{"compound": "GaAlAs2 (P-4m2) with Cd on 12.5% of the Ga sites (1.4×10²¹ cm⁻³)", "system": "ordered alloy, periodic array of neutral dopants, at the undoped r2SCAN lattice, no spin-orbit coupling", "method": "LAK on r2SCAN geometries", "remark": "not checked against measurements", "energy of the Γ valley above the CBM (undoped) [eV]": 0.142, "Gamma-valley energy shift with respect to the CB edge due to doping [eV]": 0.031, "height of the conduction valley at 0.94 of the Γ-to-M distance above the conduction band minimum in the pristine host [eV]": 0.247, "change on doping in the energy of the conduction valley at 0.94 of the way from Γ to M relative to the band edge [eV]": -0.063}